First-principles data

[DFT-PBEsol] Ba4As2BrI (R-3m, rhombohedral): elastic constant C33 = 36.31 GPa, elastic constant C44 = 17.74 GPa, Poisson's ratio (Hill average) = 0.267, longitudinal speed of sound in a polycrystal = 3.121 km/s, transverse speed of sound in a polycrystal = 1.760 km/s, elastic Debye temperature = 172.5 K
[DFT-PBEsol] Hf2V3Ag (R-3m, rhombohedral): elastic constant C33 = 295.0 GPa, elastic constant C44 = 78.39 GPa, Drude plasma energy (mean over directions) = 3.507 eV, Drude plasma energy (in the basal plane) = 3.662 eV, Drude plasma energy (along c) = 3.174 eV, resistivity times mean free path, ρλ (mean over directions) = 11.30 10⁻¹⁶ Ω m²
[DFT-PBEsol] KLaO2 (P63/mmc, hexagonal): elastic constant C33 = 100.8 GPa, elastic constant C44 = 16.94 GPa, Poisson's ratio (Hill average) = 0.297, longitudinal speed of sound in a polycrystal = 4.878 km/s, transverse speed of sound in a polycrystal = 2.622 km/s, elastic Debye temperature = 331.0 K
[DFT-PBEsol] Al4GaN5 (R-3m, rhombohedral): elastic constant C33 = 641.8 GPa, elastic constant C44 = 177.0 GPa, Poisson's ratio (Hill average) = 0.183, longitudinal speed of sound in a polycrystal = 10.49 km/s, transverse speed of sound in a polycrystal = 6.535 km/s, elastic Debye temperature = 1050 K
[DFT-PBEsol] Na2ThAs2 (P-3m1, trigonal): elastic constant C33 = 58.05 GPa, elastic constant C44 = 27.71 GPa, Poisson's ratio (Hill average) = 0.245, longitudinal speed of sound in a polycrystal = 3.892 km/s, transverse speed of sound in a polycrystal = 2.262 km/s, elastic Debye temperature = 252.6 K
[DFT-PBEsol] Zr4V2CN5 (P3m1, trigonal): elastic constant C33 = 563.8 GPa, elastic constant C44 = 98.60 GPa, Poisson's ratio (Hill average) = 0.282, longitudinal speed of sound in a polycrystal = 7.971 km/s, transverse speed of sound in a polycrystal = 4.390 km/s, elastic Debye temperature = 659.2 K
[DFT-r2SCAN] FrPtCl6 (R-3m, rhombohedral): elastic constant C33 = 26.89 GPa, elastic constant C44 = 2.50 GPa, highest zone-centre vibration of the computed cell = 344.9 cm⁻¹, Poisson's ratio (Hill average) = 0.388, longitudinal speed of sound in a polycrystal = 1.984 km/s, transverse speed of sound in a polycrystal = 0.848 km/s
[DFT-PBEsol] Ta4WN5 (P-6m2, hexagonal): elastic constant C33 = 802.0 GPa, elastic constant C44 = 208.4 GPa, Poisson's ratio (Hill average) = 0.241, longitudinal speed of sound in a polycrystal = 6.635 km/s, transverse speed of sound in a polycrystal = 3.876 km/s, elastic Debye temperature = 584.1 K
[DFT-HSE06] MgY2Rh (P4/mmm, tetragonal): elastic constant C33 = 59.58 GPa, elastic constant C44 = 31.36 GPa, Poisson's ratio (Hill average) = 0.319, longitudinal speed of sound in a polycrystal = 4.209 km/s, transverse speed of sound in a polycrystal = 2.170 km/s, elastic Debye temperature = 251.6 K
[DFT-HSE06] Hf2Co (I4/mcm, tetragonal): elastic constant C33 = 256.6 GPa, elastic constant C44 = 36.94 GPa, Poisson's ratio (Hill average) = 0.402
[DFT-PBEsol] LuNiSiN (P4/nmm): elastic constant C33 = 345.1 GPa, elastic constant C44 = 102.2 GPa, Poisson's ratio (Hill average) = 0.301, longitudinal speed of sound in a polycrystal = 5.530 km/s, transverse speed of sound in a polycrystal = 2.951 km/s, elastic Debye temperature = 419.8 K
[DFT-PBEsol] NaLaYAg (P4mm, tetragonal): elastic constant C33 = 27.73 GPa, elastic constant C44 = 20.55 GPa, Drude plasma energy (mean over directions) = 2.832 eV, Drude plasma energy (in the basal plane) = 3.030 eV, Drude plasma energy (along c) = 2.387 eV, resistivity times mean free path, ρλ (mean over directions) = 18.28 10⁻¹⁶ Ω m²
[DFT-PBEsol] VMoSi2C4 (P3m1): elastic constant C33 = 409.0 GPa, elastic constant C44 = 60.06 GPa, Poisson's ratio (Hill average) = 0.333, longitudinal speed of sound in a polycrystal = 8.439 km/s, transverse speed of sound in a polycrystal = 4.226 km/s, elastic Debye temperature = 634.0 K
[DFT-PBEsol] Ta7Ir (I4/mmm): elastic constant C33 = 332.0 GPa, elastic constant C44 = 96.35 GPa, Poisson's ratio (Hill average) = 0.327, longitudinal speed of sound in a polycrystal = 4.451 km/s, transverse speed of sound in a polycrystal = 2.259 km/s, elastic Debye temperature = 293.0 K
[DFT-PBEsol] Mg2YIr2 (I4/mmm, tetragonal): elastic constant C33 = 192.1 GPa, elastic constant C44 = 4.84 GPa, Poisson's ratio (Hill average) = 0.419
[DFT-PBEsol] LaIrAl6 (P4/mmm, tetragonal): elastic constant C33 = 159.6 GPa, elastic constant C44 = 54.74 GPa, Poisson's ratio (Hill average) = 0.264, longitudinal speed of sound in a polycrystal = 5.625 km/s, transverse speed of sound in a polycrystal = 3.186 km/s, elastic Debye temperature = 394.2 K
[DFT (LDA)] FrGaTe2 (P63/mmc, hexagonal): elastic constant C33 = 71.50 GPa, elastic constant C44 = 11.82 GPa, Poisson's ratio (Hill average) = 0.372, longitudinal speed of sound in a polycrystal = 2.614 km/s, transverse speed of sound in a polycrystal = 1.181 km/s, elastic Debye temperature = 124.0 K
[GAM] RbScGeCl6 (P312, trigonal): elastic constant C33 = 14.63 GPa, elastic constant C44 = 7.51 GPa, Poisson's ratio (Hill average) = 0.348, longitudinal speed of sound in a polycrystal = 3.167 km/s, transverse speed of sound in a polycrystal = 1.531 km/s, elastic Debye temperature = 161.4 K
[HSE06+D3(BJ)] TaWCSe2 (P3m1): elastic constant C33 = 123.5 GPa, elastic constant C44 = 50.00 GPa, Poisson's ratio (Hill average) = 0.217
[DFT-PBEsol] YPdRhGe2 (I-4m2): elastic constant C33 = 216.8 GPa, elastic constant C44 = 58.73 GPa, Drude plasma energy (mean over directions) = 3.682 eV, Drude plasma energy (in the basal plane) = 2.931 eV, Drude plasma energy (along c) = 4.847 eV, resistivity times mean free path, ρλ (mean over directions) = 16.37 10⁻¹⁶ Ω m²
[DFT-PBEsol] MoNiSi2 (P4/nmm, tetragonal): elastic constant C33 = 321.7 GPa, elastic constant C44 = 136.9 GPa, Poisson's ratio (Hill average) = 0.264, longitudinal speed of sound in a polycrystal = 7.316 km/s, transverse speed of sound in a polycrystal = 4.144 km/s, elastic Debye temperature = 586.5 K
[DFT-PBEsol] Ti2TaNbN4 (I4/mmm, tetragonal): elastic constant C33 = 729.3 GPa, elastic constant C44 = 125.8 GPa, Poisson's ratio (Hill average) = 0.271, longitudinal speed of sound in a polycrystal = 7.933 km/s, transverse speed of sound in a polycrystal = 4.446 km/s, elastic Debye temperature = 685.1 K
[DFT-HSE06] La3ZnGa2 (P4/mmm, tetragonal): elastic constant C33 = 80.38 GPa, elastic constant C44 = 39.04 GPa, Poisson's ratio (Hill average) = 0.257, longitudinal speed of sound in a polycrystal = 3.797 km/s, transverse speed of sound in a polycrystal = 2.172 km/s, elastic Debye temperature = 239.6 K
[DFT-PBEsol] CaLaCu2As2 (P-3m1, trigonal): elastic constant C33 = 104.0 GPa, elastic constant C44 = 45.75 GPa, Poisson's ratio (Hill average) = 0.239, longitudinal speed of sound in a polycrystal = 4.859 km/s, transverse speed of sound in a polycrystal = 2.844 km/s, elastic Debye temperature = 345.6 K